Computed values

formula	space group	system	method	remark	result
rock salt GaN with Be on 12.5% of the cation sites and Sn on 12.5% of the cation sites	-	stress-free, one quasi-random Ga36Be6Sn6N48 cell	PBEsol	not checked against measurements	unit-cell parameter a 4.284 Å
amorphous In-Zn oxide (In:Zn = 1:5)	-	H atom (of a hydroxyl; nearest O at 0.976 and 1.94 Å; its O has Zn at 2.06 Å (which has 4 O), Zn at 2.14 Å (5 O), Zn at 2.15 Å (4 O)) at interstitial H (charge -1; as a hydroxyl; nearest metals Zn at 2.4 Å, Zn at 2.5 Å, Zn at 2.7 Å, Zn at 2.8 Å and In at 2.8 Å)	LAK on r²SCAN geometries	such values missed their lab check, which had only other elements; a learned potential made the glass; it may ionize in a larger cell; metals trap two of the electrons, and in HSE06 such forms are almost never as stable as charge +1; includes a lasting rearrangement of the glass	quadrupolar coupling C_Q(²H) 0.258 MHz; electric field gradient asymmetry parameter 0.03
amorphous-phase Hf2Si2O5N2	-	one He atom, most stable location in one simulation box, center-to-nearest-atom distance in undisturbed glass: 2.75 Å, shortest contact: He···O 2.76 Å	r²SCAN+rVV10	not checked against measurements; a learned potential made the glass	E(host + dissolved gas) − E(host) − E(free gas) -0.03 eV; ZPE correction to the solution energy 0.03 eV
amorphous-phase Ta3N5	-	reaction Ta-N + CH3OH → Ta-OCH3 + H-N of one molecule with one Ta-N bond, pre-reactive complex, one site selected for low ETS: d(Ta–N) = 1.98 Å, CN(attacked Ta) = 5 N, CN(leaving N) = 3 Ta, angles to the bond 95° and 159°	r²SCAN+rVV10	a learned potential made the glass; other bonds change too	net Bader charge of the tantalum atom under attack 2.48 e; Bader charge q(N) of the leaving atom -1.55 e; partial charge (Bader) on the molecule's O -1.23 e; Bader effective charge of the H atom that undergoes transfer 0.63 e
clean rutile TiO2 (110) surface	-	ordered monolayer of the carboxylic acid C7H6O2 (R-COOH → RCOO* + H*, R = phenyl, H* on a surface anion), packing density 2.61 molecules/nm², 1 per supercell	rev-vdW-DF2	this kind of calculation missed its lab check; sensitive to the slab's thickness; such changes were mostly too negative	work function change upon coating (vacuum level shift, no band bending) -1.82 eV
bare NiAl(110)	-	ordered monolayer of the carboxylic acid C7H5F9O2 (R-COOH → RCOO* + ½ H2, R = 1H,1H,2H,2H-perfluorohexyl)	rev-vdW-DF2	this kind of calculation missed its lab check	surface coverage that minimizes the energy per molecule (out of 2.47, 2.89 and 3.46) 2.89 molecules/nm²
BHOC(CH3)(CHC(CH3)(O)) adsorbed on Pt(111)	-	-	rev-vdW-DF2	-	maximum C-C bond length within the adsorbate 1.53 Å
polar orthorhombic Hf0.5Zr0.5O2 (space group Pca2_1) with 12.5% of the cations replaced by Ta and 6.25% of the anions replaced by N	-	stress-free cell, one SQS of composition Hf14Zr14Ta4O60N4, uniform +P to -P reversal, polar ↔ spacer layers	r²SCAN+rVV10	not checked against measurements; another path to the same state is lower	polarization switching barrier 96.8 meV per formula unit
Si0.5Ge0.5(100)-(2×1), with one H on each dimer atom, then modified (H replaced by Cl: 4.9 per nm²)	-	recoil ejection of GeCl from the surface, kick along the outward normal to the group GeCl as a whole, which has 2 Ge-Si and 1 Ge-Ge bonds to the surface and whose Ge lies 2.10 Å below the highest atom, 1.22 nm² cell at 0 K	HSE06 on r²SCAN geometries	not checked against measurements	E_removal (neutral GeCl to infinite separation, unrelaxed) 5.27 eV
hafnium(IV) silicate (HfSiO4)	I4_1/amd	complex of a vacancy on the hafnium sublattice and a substitutional titanium impurity at the hafnium site, charge -1, spin 1/2, about C1 symmetry, nucleus: Ti with 7 O at 1.81 to 2.15 Å, part of the defect, 4.0 Å from the atom with the most spin	PBEsol on HSE06 geometries	transition-metal guests' couplings missed their lab check; this charge is never the stable one	isotropic hyperfine parameter a for ⁴⁷Ti -0.01 MHz; A_dip(⁴⁷Ti) (A∥ = A_iso + 2A_dip) -0.04 MHz
van der Waals bilayer of monolayer GaSe-type InS on polar monolayer α-In2Se3-type In2S3	-	1×1 on 1×1 supercells, polar layer strained to fit, its dipole pointing away from the GaSe-type InS on its sixfold side	rev-vdW-DF2	not checked against measurements	valence band maximum with respect to the top-surface vacuum level -6.444 eV; CBM energy referenced to the top-surface vacuum level -5.880 eV
niobium monophosphide (NbP)	I4_1md	freestanding 1.09 nm (112) film, thickness: 10 atomic layers, non-equivalent faces, top termination: Nb, top-side adsorbate: H (ordered, 3.4 atoms/nm²), T = 300 K, J ∥ [1-10], projection: atomic spheres	r2SCAN	magnetic here, unlike the bulk, perhaps spuriously; functionals differ widely on its moments	relative contribution of adsorbed hydrogen to the ballistic conductance 0.1 %; relative contribution of atomic layer 1 from the top (niobium) to the ballistic conductance 33.6 %; relative contribution of atomic layer 2 from the top (phosphorus) to the ballistic conductance 2.0 %; relative contribution of atomic layer 3 from the top (niobium) to the ballistic conductance 13.2 %; relative contribution of atomic layer 4 from the top (phosphorus) to the ballistic conductance 0.7 %; relative contribution of atomic layer 5 from the top (niobium) to the ballistic conductance 10.6 %
aluminium nitride (AlN)	-	substitutional hafnium impurity at the aluminum site, total magnetic moment 1 μB for q = 0 and 2 μB for q = -1	r2SCAN	the spin is unsure; this method missed its lab check	acceptor ionization energy (0/-) 4.88 eV; charge-state transition level (0/-) under the CBM 0.02 eV
subsurface H interstitial in W(100)	-	1.2 H atoms/nm², lowest-energy site within 2.15 Å below the surface	rev-vdW-DF2	-	max. host atom displacement 0.57 Å; host strain energy E_strain 0.29 eV
intermediate of the gas-phase ligand exchange MnCp2 + AlCl3 → MnCpCl + AlCpCl2	-	sextet, with both the old and the new bonds	PW6B95-D3(BJ)//ωB97X-D3(BJ)	not checked against measurements; a ground state's spin is unsure	ΔH(298 K) relative to separated reactants -124.8 kJ mol⁻¹
amorphous oxide with a metal composition of In:Ga:Zn = 2:3:1	-	O atom (bonded to 2 Ga and 1 Zn; 3.54 Å from the defect) at interstitial H (charge +1; as a hydroxyl; nearest metals Ga at 2.5 Å, In at 2.6 Å, In at 2.8 Å, In at 2.8 Å and In at 3.1 Å)	HSE06 on r²SCAN geometries	such values missed their lab check; a learned potential made the glass	¹⁷O QCC (C_Q) -4.36 MHz
CH3CHOH* on PF3-precovered Ir(111), 2.9 PF3 nm⁻²	-	supercell area of 1.03 nm²	r²SCAN+rVV10//rev-vdW-DF2	the same calculation in rev-vdW-DF2 missed its lab check on clean surfaces	E_form (ref. CH4(g), H2O(g), H2(g)) 1.07 eV; adsorption energy difference from the bare surface (positive if weaker) -0.04 eV
reaction HI* → H* + I* on Ru(0001) precovered with 1.9 chd per nm²	-	1.59 nm² cell, chd: 1,3-cyclohexadiene	harmonic transition-state theory on r²SCAN+rVV10//rev-vdW-DF2	the same calculation in rev-vdW-DF2 missed its lab check on clean surfaces' barriers; any barrier to entering the layer is left out; the saddle is mainly another motion than the bond's breaking	log10 of the reactive sticking coefficient at 300 °C, neglecting site blocking by the layer 0.0
monoclinic ZrO2	P21/c	Ta on Zr's site next to interstitial H, charge -1, spin 1/2, about C1 symmetry, nucleus: O with 2 Zr at 2.03 to 2.16 Å and 1 Ta at 2.07 Å, 2.07 Å from the atom with the most spin	r²SCAN on HSE06 geometries	in a test radical the isotropic part was over 25% off the all-electron value	a_iso(¹⁷O) 2.32 MHz; axial component of the ¹⁷O hyperfine tensor, (A∥ − A_iso)/2 -1.76 MHz
zircon (ZrSiO4)	-	complex of a vacancy on the silicon sublattice and a substitutional phosphorus impurity at the silicon site, most stable geometry for each charge state	HSE06	the supercell may bias an open shell's anisotropy; not checked against measurements	strain derivative of the formation energy in charge state 0 under tensile biaxial strain in the (001) plane -131 meV/%; rate of change of the formation energy with uniaxial-stress tensile strain along [100], q = 0, lowest value over orientations -118 meV/%; dE_f/dε for uniaxial stress ∥ [100] (ε > 0 in tension, q = 0, max. over orientations) -7 meV/%
an O vacancy near the interface of HfO2/SiO2 on Si0.75Ge0.25(001) strained to Si	-	0.3 Å into the Si0.75Ge0.25 from interface 1, the upper (001) face of Si0.75Ge0.25 against SiO2, total charge 0, reaction: Si-Si + H2S → Si-SH + H-Si	r2SCAN	one path at one site in one model; an end point may not be fully relaxed; more than one step, with one saddle converged; not checked against measurements	ETS relative to neutral site + H2S(g) 0.72 eV
amorphous HfO2 with 6.7 OH per nm²	-	band of the O-H stretch of OH bonded to two Hf (the higher in wavenumber of 2 such; one mode per cell) at the reacting site after the step O-HfCl3* + H2O → O-HfCl2(OH)* + HCl (earlier: HfCl4 binds at O-H and loses Cl as HCl), 1.2 nm² cell	rev-vdW-DF2	such values missed their lab check in r2SCAN+rVV10; one small patch, and a learned potential made the glass; the product may have lower forms	harmonic vibrational frequency 3717 cm-1
(110) CoF2 surface	-	reaction CoCl* + F* + HCl(g) → CoCl2* + HF(g) at a top Co atom (originally bonded to 5 F), 1.25 nm² supercell	rev-vdW-DF2//r²SCAN+rVV10	not checked against measurements; a structure isn't fully relaxed; its electronic state is in doubt	reaction energy of the ligand uptake step -0.35 eV
the reaction SiH3Cl* → SiH2Cl* + H* on Ni-terminated δ-Ni2Si(100) (axes b < a < c) precovered with 2.9 PF3 per nm²	-	1.05 nm² cell	rev-vdW-DF2	this method missed its lab check on clean surfaces' barriers	transition-state level on the energy profile, with the gas-phase reactant as zero -1.61 eV; ETS(covered) − ETS(clean), both relative to the gas phase 0.19 eV